Simulation summary

compound, symmetry, system, theory, remark, surface energy [J/m²]
Ga2Au5Ge2, "C2/m, monoclinic", "(110) slab, 10.5 Å film", PBEsol, -, 0.68
hexagonal palladium monotelluride, -, "(10-10) slab, 14.4 Å film", WC, doubtful: it includes the strain energy of another functional's geometry, 0.57
InAg2Au3, "P2/m, monoclinic", "(001) slab, 6.4 Å film", HSE06, doubtful: it includes the strain energy of another functional's geometry, 0.74
RhLiRb2Br6, "P-3m1, trigonal", "(10-10) slab, 18.9 Å film", TM, doubtful: it includes the strain energy of another functional's geometry, 0.14